DFT results

PBEsol predicts that BiTe [Fm-3m] has a D(E) averaged from about 0.2 eV below to about 0.2 eV above EF of 0.730 states/eV per atom and a mean Fermi velocity ⟨vF⟩ of 12.69 10⁵ m/s.